Compound	System	Theory	Remark	Passivation reaction energy (negative if exothermic) exchanging atoms with black P and Ge (Fermi level at mid-gap of Ge) [eV]
Ge dangling bond (backed by two Ge and one O) with P in place of the Ge near the interface of HfO2 on Ge(001)	0.3 Å into the germanium from its lower (001) interface with HfO<sub>2</sub> (interface 2)	HISS	one site in one model; not checked against measurements	-0.20